Simulation summary

According to rSCAN, B1 InAs has a density of states within about 0.4 eV of the Fermi level of 0.463 states/eV per atom.